Calculated properties

| formula | space group | system | functional | remark | result |
|---|---|---|---|---|---|
| LaBa₂SbS₆ | Fm3̄m | - | DFT (LDA) | - | cell volume per atom 27 A^3/atom |
| LiCdH2 | P4/mmm | - | vdW-DF-cx | - | DOS near EF (about ±0.2 eV) 0.178 states/eV per atom; average Fermi velocity 8.841 10⁵ m/s |
| ordered Ta₁.₅Nb₀.₅O₅ | Pm | - | HSE06@PBE | - | calculated energy gap 3.9 eV |
| YAgO2 | P-6m2 | started as P3m1 | LAK | doubtful: it includes the strain energy of another functional's geometry | relative total energy (P6̄m2 phase taken as zero) 0.03 meV/atom |